First-principles data

G0W0@ωB97X-D3(BJ)//ωB97X-D3(BJ) run on gaseous MoO(NH2)2, name: diamidooxomolybdenum (remark: not checked against measurements; a ground state's spin is unsure) finished: binding energy of occupied level 7 (counted from the highest, with levels of like energy grouped) = 14.5 eV, binding energy of occupied level 8 (counted from the highest, with levels of like energy grouped) = 17.0 eV, binding energy of occupied level 9 (counted from the highest, with levels of like energy grouped) = 26.5 eV, binding energy of occupied level 10 (counted from the highest, with levels of like energy grouped) = 27.5 eV
G0W0@ωB97X-D3(BJ)//ωB97X-D3(BJ) run on gaseous SiMe(OEt)3, name: triethoxy(methyl)silane finished: binding energy of occupied level 7 (counted from the highest, with levels of like energy grouped) = 13.6 eV, binding energy of occupied level 8 (counted from the highest, with levels of like energy grouped) = 13.8 eV, binding energy of occupied level 9 (counted from the highest, with levels of like energy grouped) = 14.2 eV, binding energy of occupied level 10 (counted from the highest, with levels of like energy grouped) = 14.3 eV, binding energy of occupied level 11 (counted from the highest, with levels of like energy grouped) = 14.7 eV, binding energy of occupied level 12 (counted from the highest, with levels of like energy grouped) = 15.8 eV